DFT results

Ti2PdSn (P4/mmm) / r2SCAN / second-order elastic constant C11 168 GPa / second-order elastic constant C12 121 GPa / second-order elastic constant C13 109 GPa / second-order elastic constant C33 206 GPa / second-order elastic constant C44 77.1 GPa / second-order elastic constant C66 92.2 GPa
Sr2YAlCr2O7 (Ima2) / r2SCAN+U / net spin moment 0.00 Bohr magnetons per atom
La₅Sn₃As (P6₃/mcm, #193) / r2SCAN / electron occupation of the 5d subshell per lanthanum atom 1.9 / lanthanum 5d band centre (filled states only, Fermi level at zero) -1.81 eV / electron occupation of the 4f subshell per lanthanum atom 0.1 / lanthanum 4f band centre (filled states only, Fermi level at zero) -1.16 eV / electron occupation of the 5s subshell per tin atom 1.4 / tin 5s band centre (filled states only, Fermi level at zero) -6.71 eV
Ag₂MnGeS₄ (Pna2₁, #33) / r2SCAN / effective mass of holes in the b direction 0.73 m_e / hole effective mass along the c axis 1.6 m_e / effective hole mass parallel to a 12 m_e
BaSrOTe (P4/nmm, #129) / r2SCAN+rVV10 / bulk elastic modulus 44 GPa
V₃O₅F (P1̄, #2) / r2SCAN+U / density-of-states mass of conduction electrons 3.9 m_e / effective DOS Nc (T = 300 K) 1.9e+20 per cm³ / gap to the next-higher conduction band in the same spin channel 0.18 eV / energy separation to the opposite-spin conduction band minimum 1.03 eV / hole effective mass mh* 6.1 m_e / mdh* 4.0 m_e
Cr₆O₁₁ (P1̄, #2) / r2SCAN+U / PDOS(EF) of chromium 3d orbitals per eV per atom of Cr 0.37 / PDOS(EF) of oxygen 2p orbitals per eV per atom of O 0.21
C₁₆H₁₇ClN₂O₃ (P1̄, #2) / HSE06 / calculated VBM–CBM gap 2.95 eV